Simulation summary

Task: estimate the r2SCAN on HSE06 geometries result for the point defect Y(Hf) in o-hafnium oxide (Pca21) (charge state 0, total spin 1/2, approximate point group C1) (remark: a lower, rearranged state exists; the defect's images may have set the spin's place; the electron may be partly the host's own).
Answer: total spin population on the Hf atoms -0.04 electrons, total spin population on the O atoms 1.04 electrons and total spin population on the Y atoms 0.00 electrons